Computed values

formula  system  method  ω$_{harm}$ (lowest mode of the band) [cm-1]  harmonic vibrational frequency of the band's highest mode [cm-1]
Si(100)-(2×1):H,OH (one of each per dimer, OH at the same end of every dimer in a row)  band of the bend of SiH bonded to three Si (4 modes per cell) at the reacting site before the step O-H* + MoO2Cl2 → O-MoO2Cl* + HCl, 1.2 nm² cell  r2SCAN+rVV10  599  625